DFT results

We ran HSE on KRb3Te2Br8I4 (space group Pm) and found that its enthalpy of mixing ΔH_mix from the C2/m end members K2TeBr4I2 and Rb2TeBr4I2 is 0.761 meV atom⁻¹.
When a two-dimensional crystal of beta-As2Te3 (space group R-3m) (1 layer) is calculated with HSE06+D3, the mean nearest-neighbour distance is 2.828 angstrom, the z_max − z_min of the atomic positions is 6.849 angstrom and the a-axis length is 3.998 angstrom.
When a neutral Al vacancy defect (2-fold site) in BaPd2Al9 (space group P6/mmm) (24-atom cell, from the pure elements) is calculated with vdW-DF3-opt1 (remark: doubtful: it includes the strain energy of another functional's geometry), the ΔEf is 0.3 eV.
When Ta2GaC (space group R3m) is calculated with r²SCAN, the a-axis length is 3.090 angstrom and the lattice constant c is 20.57 angstrom.
When the (100) surface of Mg2SSe (space group Pmmn) (9.4 Å film) is calculated with GGA-PBEsol, the EA is 3.8 eV.
When a (100) slab of Ba2CuO3 (space group Immm) (9.4 Å film) is calculated with GGA-PBEsol, the electronic density of states near the Fermi level (within about 0.2 eV) is 0.262 states/eV per atom.
When Mg replacing In (next to 2 As and 2 Sb) in In3Al3As4Sb2 (space group P2) (1 in 6) is calculated with GGA-PBEsol (remark: doubtful), the energy of substitution is 0.0 eV.
We ran r²SCAN on a (010) slab of CaScNi2Al4 (space group Amm2) (6.0 Å film) and found that its electronic density of states near the Fermi level (within about 0.2 eV) is 0.744 states/eV per atom.
We ran OFR2 on Zr2WTiTe8 (space group P-1) and found that its electronic density of states near the Fermi level (within about 0.4 eV) is 0.548 states/eV per atom.
We ran r²SCAN on Hf substituting for W (15-fold site) in W5Si3 (space group C2/c) (1 in 20) and found that its a-axis length is 10.85 angstrom, its cell parameter along the b axis is 9.643 angstrom, its lattice constant c is 4.961 angstrom, its ⟨dNN⟩ (dopant site, 15-fold coordination) is 2.911 angstrom and its atomic volume change ΔΩ/Ω0 is 1.034 %.
When Ga replacing Si in W2Mo4C5Si (space group P3m1) (1 in 4) is calculated with HSE, the energy of substitution is 0.2 eV.
We ran r²SCAN on Te replacing S (next to 4 Zn) in CdZn3S3Se (space group Amm2) (1 in 12) and found that its a-axis length is 3.953 angstrom, its cell parameter along the b axis is 7.993 angstrom, its lattice constant c is 11.26 angstrom, its ⟨dNN⟩ (dopant site, 4-fold coordination) is 2.624 angstrom and its atomic volume change ΔΩ/Ω0 is 2.320 %.
When Pd substituting for Hg in stannite Cu2HgSiTe4 (space group I-42m) (1 in 4) is calculated with PBEsol+DMFT, the largest persistent d-electron local moment in the paramagnet is 0.042 μB and the largest instantaneous d-electron local moment is 0.479 μB.
We ran GGA-PBEsol on a (11-20) slab of Na2LiCoH6 (space group P-3m1) (5.0 Å film) and found that its γ_surf is 0.4 J m-2.
We ran r2SCAN+D4 on a neutral As vacancy defect (site 2 of 2) in Ga3NAs2 (space group C2221) (24-atom cell, from the pure elements) (remark: doubtful: it includes the strain energy of another functional's geometry) and found that its ΔEf is 2.8 eV.
We ran mBEEF on the (010) surface of BaRu2O6 (space group Pbam) (10.1 Å film) and found that its electronic density of states near the Fermi level (within about 0.2 eV) is 0.677 states/eV per atom.
We ran r²SCAN on Ba3CaMg (space group Cmcm) and found that its calculated bandgap is 0.0 eV.
We ran HSE on a (11-20) slab of CoAu2CuSn4 (space group P3m1) (4.1 Å film) and found that its electronic density of states near the Fermi level (within about 0.2 eV) is 0.360 states/eV per atom.
When a (11-20) slab of Sc3Zr (space group P-6m2) (4.9 Å film) is calculated with r²SCAN, the electronic density of states near the Fermi level (within about 0.2 eV) is 1.372 states/eV per atom.
When MnCuGa (space group P63/mmc) is calculated with LDA, the magnetic moment per atom is 0.9 μB per atom.
We ran r2SCAN+D3(BJ)-ATM on the (110) surface of Ca3Ga4Si2 (space group C2/m) (7.8 Å film) and found that its work function φ is 4.1 eV.
When a (11-20) slab of BaIrRhCu (space group R3m) (4.3 Å film) is calculated with GGA-PBEsol, the work function φ is 4.1 eV.
When a (10-10) slab of CaCu2Si (space group R-3m) (3.5 Å film) is calculated with SCAN+rVV10, the electronic density of states near the Fermi level (within about 0.2 eV) is 0.322 states/eV per atom.
When the (100) surface of IrCuZnGa (space group I-4m2) (3.8 Å film) is calculated with vdW-DF-C09 (remark: doubtful), the work function φ is 4.2 eV.